Simulation summary

formula	space group	case	method	E_strain [meV/atom]	average in-plane stress (tensile positive) [GPa]
W2S3Se	P-3m1	+1.2% biaxial strain in the (0001) plane	GFN1-xTB (tight binding)	3.531	2.634